First-principles data

Q: What does r2SCAN+rVV10 with HSE06 band edges give for V_In in InAsS3 (#62) (in the growth that favours it most) (remark: further charges may be stable)?
A: The formation energy for E_F in the middle of the band gap is 1.21 eV.

Q: What does DD-RSH-CAM give for S_P in In3AsP2 (#9) (site 4a at 0.38 0.42 0.13)?
A: The E(0/+) - E_VBM is 1.12 eV and the donor ionization energy (0/+) is 0.00 eV.

Q: What does r²SCAN give for the (110) trivanadium tetrasulfide surface (#12) (S termination above V, S, V, S and V)?
A: The electron work function is 5.1 eV.

Q: What does r2SCAN+U give for the (010) Ni(BF4)F surface (#15) (2 F termination above B)?
A: The perpendicular relaxation of the outermost fluorine atoms away from the slab's central plane is -0.08 Å.

Task: estimate the r²SCAN result for the (101) scheelite-type lithium scandium tetrafluoride surface (F termination above F, Li and F, from the bulk band edges).
Answer: E_vac − E_CBM 2.8 eV

Task: estimate the HSE06 result for the (001) Zn2Fe2OTe3 surface (#115) (a half layer of Te termination above Zn, from the bulk band edges).
Answer: E_vac − E_CBM 3.9 eV

Task: estimate the r²SCAN result for the (001) Sc6S5 surface (#12) (3 Sc termination above 3 S and, on the other side, 2 S termination above 3 Sc).
Answer: average surface energy 1.38 J/m² and average isotropic surface stress (positive = tensile) 0.7 N/m

Q: What does HSE06 give for a nearest-neighbor Mg_Si–O_N pair in beta-trisilicon tetranitride?
A: The spin magnetic moment in the +1 charge state is 2 μB, the spin magnetic moment in the 0 charge state is 1 μB and the spin magnetic moment in the -1 charge state is 0 μB.